Crystal  Symmetry  Case  Method  Remark  σn (direct multiphonon, 300 K, q = 0) [cm²]
monoclinic HfO2  P21/c  interstitial C, net spin 0 μB at charge 0 and 1 μB at charge -1, in a metastable form at charge 0  HISS + one-dimensional multiphonon theory with HSE06 coupling  a lower electronic state was found; one charge is never the lowest (negative U); depends on where the coupling is taken; such values missed their lab check badly, and real capture can be far faster  8.6e-16